1. Mg3Rh2Au (space group P4/mmm): r2SCAN C11 167 GPa, C12 96.3 GPa, C13 82.5 GPa, C33 190 GPa, C44 67.0 GPa, C66 79.7 GPa
2. monoclinic ordered CuAlTe0.5Se1.5 (space group C2): r2SCAN C46 0.4 GPa
3. monoclinic cesium niobate (space group P2_1/c): r2SCAN C11 106 GPa, C12 35.1 GPa, C13 33.4 GPa, C22 66.2 GPa, C23 28.6 GPa, C33 49.5 GPa
4. triclinic C6H9ClCuN2O4 (space group P-1): r2SCAN+rVV10 C44 22.7 GPa, C55 11.9 GPa, C66 13.4 GPa, C14 4.5 GPa, C15 2.5 GPa, C16 2.0 GPa
5. monoclinic BiSb11 (space group Cm): r2SCAN+rVV10 C46 20.6 GPa
6. triclinic BaMo(PO4)2 (space group P-1): r2SCAN+U C45 -3.1 GPa, C46 2.1 GPa, C56 -1.7 GPa
7. orthorhombic Sr3Ag2Al9 (space group Immm): r2SCAN C44 58.6 GPa, C55 41.3 GPa, C66 62.2 GPa
8. Ba2Hg3Pd7O14 (space group C2/m): r2SCAN C46 0.3 GPa
9. Ca5LaGa6 (space group Cmmm): r2SCAN C44 42.9 GPa, C55 43.8 GPa, C66 14.4 GPa
10. rhombohedral Ni3Pd3S8 (space group R-3m): r2SCAN C11 155 GPa, C12 92.0 GPa, C13 93.8 GPa, C33 168 GPa, C44 28.6 GPa, C14 2.3 GPa
11. monoclinic La3Zn2Ge4 (space group C2/m): r2SCAN C11 122 GPa, C12 56.8 GPa, C13 29.7 GPa, C22 139 GPa, C23 45.1 GPa, C33 134 GPa
12. triclinic Nd2MoO4(SeO3)2 (space group P-1): r2SCAN C24 -6.6 GPa, C25 -0.7 GPa, C26 9.2 GPa, C34 3.7 GPa, C35 -10.3 GPa, C36 2.7 GPa
13. triclinic Ca(PF6)F (space group P-1): r2SCAN C44 31.0 GPa, C55 13.1 GPa, C66 17.8 GPa, C14 -1.5 GPa, C15 1.1 GPa, C16 -7.2 GPa
14. orthorhombic La2RuN3 (space group Immm): r2SCAN C44 92.7 GPa, C55 72.3 GPa, C66 66.6 GPa
15. hexagonal CaNi6As4 (space group P-6m2): r2SCAN C11 220 GPa, C12 117 GPa, C13 104 GPa, C33 229 GPa, C44 55.0 GPa
16. tetragonal Y2Zn2Al (space group P4/mbm): r2SCAN C11 114 GPa, C12 23.5 GPa, C13 60.0 GPa, C33 106 GPa, C44 53.2 GPa, C66 37.5 GPa
17. monoclinic Y4SnPS2 (space group P2/m): r2SCAN C46 18.2 GPa
18. orthorhombic YScPt2Ga4 (space group Amm2): r2SCAN C11 159 GPa, C12 117 GPa, C13 66.7 GPa, C22 215 GPa, C23 81.6 GPa, C33 221 GPa
19. CH5PO3N2 (space group P-1): r2SCAN+rVV10 C45 -1.4 GPa, C46 -1.6 GPa, C56 -4.1 GPa
20. HfZr2Au4Sn4 (space group I-42m): r2SCAN C11 146 GPa, C12 86.6 GPa, C13 82.3 GPa, C33 141 GPa, C44 51.3 GPa, C66 56.4 GPa
21. monoclinic La4Mn5Si4O22 (space group C2/m): r2SCAN+U C46 -4.4 GPa
22. hexagonal CaMg2(SO4)3 (space group P6_3/m): r2SCAN C11 73.5 GPa, C12 -10.4 GPa, C13 36.0 GPa, C33 146 GPa, C44 41.4 GPa
23. tetragonal Mg2Zr2Zn (space group I4/mmm): r2SCAN C11 101 GPa, C12 55.5 GPa, C13 51.3 GPa, C33 82.6 GPa, C44 61.9 GPa, C66 38.9 GPa
24. monoclinic CaCo(SO4)2 (space group C2/m): r2SCAN+U C44 43.7 GPa, C55 38.2 GPa, C66 23.6 GPa, C15 -14.3 GPa, C25 -2.3 GPa, C35 1.5 GPa
25. monoclinic CrV2Te3Se (space group Cm): r2SCAN C11 101 GPa, C12 38.0 GPa, C13 27.2 GPa, C22 107 GPa, C23 47.0 GPa, C33 118 GPa
26. triclinic C8H16Cl2CuHg2N8 (space group P-1): r2SCAN+rVV10 C44 5.6 GPa, C55 4.7 GPa, C66 5.7 GPa, C14 0.1 GPa, C15 -0.4 GPa, C16 0.5 GPa
27. monoclinic Ag6ZnGa5 (space group C2/m): r2SCAN C46 0.5 GPa
28. orthorhombic Rb3AuH4 (space group Pmmn): r2SCAN C11 31.5 GPa, C12 11.8 GPa, C13 8.6 GPa, C22 36.6 GPa, C23 11.9 GPa, C33 30.6 GPa
29. triclinic C22H24N4NiO8 (space group P-1): r2SCAN+rVV10 C24 20.8 GPa, C25 -7.2 GPa, C26 -7.6 GPa, C34 7.9 GPa, C35 -2.1 GPa, C36 -2.4 GPa
30. monoclinic La2Fe2Si2N (space group C2/m): r2SCAN C44 68.3 GPa, C55 35.9 GPa, C66 59.7 GPa, C15 -2.5 GPa, C25 7.6 GPa, C35 -28.6 GPa
31. Bi2ZnPdO6 (space group R3): r2SCAN C15 7.9 GPa
32. Zr4RhPd (space group Cmmm): r2SCAN C11 208 GPa, C12 105 GPa, C13 108 GPa, C22 176 GPa, C23 105 GPa, C33 208 GPa